Computed values

Q: What does r²SCAN+rVV10 give for the removal of one surface atom as SiCl2(g) on silicon (100) surface, initially bare with p(2×2) buckled dimers, with 5.1 × 10¹⁴ Cl atoms/cm² adsorbed (1.18 nm² cell) (remark: not checked against measurements; an upper bound)?
A: The removal energy (at the easiest site found, with any ligands taken from the surface) is 5.45 eV.

Task: estimate the r²SCAN+rVV10 result for P42/nmc tetragonal Hf0.5Zr0.5O2:(Ta,N), Ta on 6.25% of cation sites, N on 3.12% of anion sites (stress-free, one quasi-random Hf15Zr15Ta2O62N2 cell).
Answer: mean Bader charge of Ta 2.90 e, mean Bader charge of Hf 2.73 e, mean Bader charge of Zr 2.69 e, mean Bader charge of O -1.35 e and mean Bader charge of N -1.64 e

Q: What does HSE06 give for CuGeTi [Pnma, no. 62] (r2SCAN structure, axes b < a < c)?
A: The ballistic conductance per area (across the (001) plane) is 0.317 ×10¹⁵ S/m², the ballistic conductance per area (across the (100) plane) is 0.438 ×10¹⁵ S/m², the ballistic conductance per area (across the (010) plane) is 0.350 ×10¹⁵ S/m², the ballistic conductance per area (across the (110) plane) is 0.366 ×10¹⁵ S/m², the ballistic conductance per area (across the (101) plane) is 0.413 ×10¹⁵ S/m² and the ballistic conductance per area (across the (011) plane) is 0.341 ×10¹⁵ S/m².

Task: estimate the HSE06 ΔSCF on r²SCAN+rVV10 geometries result for a surface In atom (bonded to 5 O, and to O of the adsorbate; 1.3 Å below the adsorbate-free surface's top heavy atom; one of 2 alike) beside reacted MoO2Cl2 (split into ClMoO2 (on In and O) and Cl (on In)) on bare (111) surface of cubic bixbyite In2O3 (coverage 0.56 per nm²) (remark: its lab check passed, but had no case like this; other products may be lower).
Answer: core-level In 3d5/2 binding-energy shift (relative to the substrate's own line) 0.11 eV

Q: What does CCSD(T)//ωB97X-D3(BJ) give for the gas-phase dissociative ionization e⁻ + GaMe(SMe) → Ga(SMe)⁺ + CH3 + 2 e⁻ (remark: not checked against measurements)?
A: The thermochemical threshold energy at 0 K is 9.49 eV.

Task: estimate the HSE06 on r²SCAN geometries result for an O atom (bonded to 3 In and 1 Ga; 3.32 Å from the defect) at an O vacancy (charge +2; the missing O was bonded to 2 In and 1 Zn; nearest metals In at 2.2 Å, In at 2.4 Å, Zn at 2.6 Å, Zn at 3.7 Å and Zn at 3.7 Å) in low-density amorphous structure of InGaZnO4 at 5.53 grams per cubic centimetre (remark: such values missed their lab check; a learned potential made the glass).
Answer: quadrupole coupling C_Q of ¹⁷O -2.88 MHz

Q: What does HSE06-D3(BJ)//r²SCAN+rVV10 give for the reaction O-H* + RuCpEt(CO)2 → O-RuEt(CO)2* + CpH (RuCpEt(CO)2 = dicarbonyl(cyclopentadienyl)(ethyl)ruthenium) on OH-terminated amorphous HfO2 (6.7 OH nm⁻²) (1.19 nm² cell) (remark: not checked against measurements; one patch of a glass that a learned potential made)?
A: The reaction energy (from the separated reactants to the adsorbed products) is -0.34 eV, the reaction energy (from the separated reactants to the separated products) is 0.38 eV, the reaction energy (from the separated reactants to the separated products, with the surface annealed) is 0.12 eV and the desorption energy of the gaseous product is 0.72 eV.

Q: What does ωB97M-V//ωB97X-D3(BJ) give for the gas-phase dissociation MoMeCl5⁺ (rearranged) → MoCl5⁺ + CH3 (remark: not checked against measurements)?
A: The dissociation energy at 0 K is 3.13 eV.

Q: What does r²SCAN give for F occupying the oxygen site in amorphous 1:3:6 In-Ga-Zn oxide (charge -1, as a fluoride ion, with two electrons trapped near it, with F bonded to Zn at 1.97 Å, Zn at 2.07 Å) (remark: a learned potential made the glass; in a larger cell the conduction band may take its electrons)?
A: The highest harmonic wavenumber of the defect's atoms, with the host held is 350 cm-1 and the Bader charge of that F is -0.79 e.

Q: What does harmonic transition-state theory on r²SCAN+rVV10//rev-vdW-DF2 give for the reaction Ta(NH3)Cp(CO)2* → Ta(NH3)Cp(CO)* + CO* on N-terminated ε-TaN(10-11) (remark: the same calculation in rev-vdW-DF2 missed its lab check on barriers; a bond is so stretched that an adsorbate may be little more than its pieces; a pose with a barely broken bond is lower; the barrier may be far too high, as the path may not begin at the reactant's lowest pose; an earlier saddle may be higher)?
A: The log10 of the forward rate constant in s⁻¹ (200 °C) is 9.2, the log10 of the forward rate constant in s⁻¹ (300 °C) is 9.8 and the log10 of the forward rate constant in s⁻¹ (400 °C) is 10.2.

Q: What does scalar-relativistic r²SCAN give for an isolated neutral Fe–Se atom pair (lowest electronic state found)?
A: The highest occupied orbital energy (0.25 Å apart) is -4.72 eV, the highest occupied orbital energy (0.3 Å apart) is -4.94 eV, the highest occupied orbital energy (0.35 Å apart) is -3.04 eV, the highest occupied orbital energy (0.4 Å apart) is -2.24 eV, the highest occupied orbital energy (0.45 Å apart) is -2.76 eV and the highest occupied orbital energy (0.5 Å apart) is -2.85 eV.

Task: estimate the r²SCAN result for Al vacancy in NiAl [Pm-3m] (remark: not checked against measurements; its lowest form is Ni vacancy plus Ni on Al's site).
Answer: migration volume 6.3 Å³, Vineyard attempt frequency 9.5 THz and magnitude of the saddle's imaginary frequency 5.0 THz